Calculated properties

Sc5Co2Te in I4/mcm by DFT (r2SCAN) => shortest Sc–Co distance 2.66 Å, shortest Sc–Te distance 3.04 Å